{"compound": "HP3-SiS2", "system": "(110) slab, d_slab = 8.0 Å", "method": "HSE06@PBE", "electron affinity (EA) [eV]": 4.06}
{"compound": "ordered Sn0.5Ge0.5O2", "space_group": "P2_1/c, no. 14", "system": "(001) slab, d_slab = 9.8 Å", "method": "RPBE", "electron affinity (EA) [eV]": 6.41}